DFT results

Compound  System  Method  Remark  Stable charge state at the VBM of amorphous In₂O₃ [e]  Most stable charge state when EF lies at the CBM of a-In₂O₃ [e]
V_O–Cl complex near the a-HfO₂/a-In₂O₃ interface  in the amorphous HfO₂, 2.0 Å away from interface 1  TASK  one site in one model; shallow levels aren't counted; includes a wider rearrangement of the stack  3  1